Simulation summary

Formula & Space group & System & Theory & Result \\
\hline
Hf8Rh2AgAu & I4/mmm & - & r2SCAN+SOC & density of states within about 0.4 eV of the Fermi level 0.573 states/eV per atom \\
trigonal C$_{3}$N$_{3}$NbTi$_{5}$ & P3m1, no. 156 & - & optB88-vdW & density of states within about 0.4 eV of the Fermi level 0.346 states/eV per atom \\
LaGaAl3 & Fmm2 & - & DFT-r2SCAN & density of states within about 0.4 eV of the Fermi level 0.445 states/eV per atom \\
rhombohedral Hg$_{5}$Se$_{8}$Sn$_{3}$ & R$\bar{3}$m, no. 166 & - & r2SCAN+rVV10 & density of states within about 0.4 eV of the Fermi level 0.285 states/eV per atom \\
triclinic Ba$_{4}$Cd & P$\bar{1}$, no. 2 & - & HISS & density of states within about 0.4 eV of the Fermi level 1.103 states/eV per atom \\
PtNiSi & P4/nmm & - & WC & density of states within about 0.4 eV of the Fermi level 0.173 states/eV per atom \\
tetragonal CoRu$_{5}$W$_{2}$ & I4/mmm, no. 139 & - & DFT-HSE06 & density of states within about 0.4 eV of the Fermi level 0.616 states/eV per atom; shear modulus (Hill average) 183.5 GPa; Young's modulus (Hill average) 467.5 GPa; elastic constant C11 633.4 GPa; elastic constant C12 121.2 GPa; elastic constant C13 274.4 GPa \\
orthorhombic ordered ZrNbAl$_{0.5}$Ga$_{0.5}$ & Cmcm, no. 63 & - & DFT-HSE06 & density of states within about 0.4 eV of the Fermi level 0.651 states/eV per atom; highest zone-centre vibration of the computed cell 337.0 cm⁻¹ \\
monoclinic AlAs$_{2}$BGaN & Cm, no. 8 & - & DFT-r2SCAN & density of states within about 0.4 eV of the Fermi level 0.052 states/eV per atom \\
orthorhombic As$_{3}$SSc$_{4}$ & Cmmm, no. 65 & - & DFT-PBEsol & density of states within about 0.4 eV of the Fermi level 0.259 states/eV per atom \\
monoclinic InO$_{6}$Sc$_{3}$Y$_{2}$ & C2/m, no. 12 & - & DFT (LDA) & density of states within about 0.4 eV of the Fermi level 0.339 states/eV per atom; energy of mixing from YScO2 and InScO2 in the R-3m structure 27.73 meV/atom \\
HfNbSi$_{2}$O$_{7}$ & C2, #5 & - & DFT-HSE06 & density of states within about 0.4 eV of the Fermi level 0.241 states/eV per atom \\
tetragonal Co$_{2}$NbV & P4/mmm, no. 123 & - & DFT-PBEsol & density of states within about 0.4 eV of the Fermi level 1.168 states/eV per atom; highest zone-centre vibration of the computed cell 303.5 cm⁻¹; energy of mixing from CoV and CoNb in the P4/mmm structure 21.40 meV/atom \\
tetragonal NbScSn & P4/nmm, no. 129 & - & DFT-HSE06 & density of states within about 0.4 eV of the Fermi level 0.668 states/eV per atom; highest zone-centre vibration of the computed cell 237.7 cm⁻¹ \\
IrSi2 & Cmce & - & DFT-r2SCAN & density of states within about 0.4 eV of the Fermi level 0.211 states/eV per atom \\
delta-WN & P-6m2 & - & DFT (LDA) & density of states within about 0.4 eV of the Fermi level 0.504 states/eV per atom \\
tetragonal AgTi$_{4}$Zn & P4/mmm, no. 123 & - & DFT-r2SCAN & density of states within about 0.4 eV of the Fermi level 0.714 states/eV per atom \\
monoclinic Al$_{3}$MgSr$_{2}$ & Cm, no. 8 & - & DFT (LDA) & density of states within about 0.4 eV of the Fermi level 0.502 states/eV per atom \\
hexagonal Al$_{9}$Pt$_{2}$Sr & P6/mmm, no. 191 & in the unit cell of SrCo$_{2}$Al$_{9}$ & DFT-HSE06 & density of states within about 0.4 eV of the Fermi level 0.266 states/eV per atom \\
monoclinic Bi$_{2}$S$_{3}$SbSc$_{6}$ & C2/m, no. 12 & +1.6% strain along the [010] axis, no transverse cell relaxation & optB88-vdW & density of states within about 0.4 eV of the Fermi level 0.528 states/eV per atom \\
orthorhombic CdIr$_{3}$ & Imm2, no. 44 & - & DFT-PBEsol & density of states within about 0.4 eV of the Fermi level 0.724 states/eV per atom; highest zone-centre vibration of the computed cell 231.9 cm⁻¹ \\
trigonal CNV$_{2}$ & P3m1, no. 156 & - & optB88-vdW & density of states within about 0.4 eV of the Fermi level 0.702 states/eV per atom \\
orthorhombic IrNiSc$_{2}$ & Cmmm, no. 65 & - & DFT-HSE06 & density of states within about 0.4 eV of the Fermi level 0.389 states/eV per atom \\
tetragonal AlGeTa$_{4}$ & I422, no. 97 & - & HSEsol+SOC & density of states within about 0.4 eV of the Fermi level 0.431 states/eV per atom \\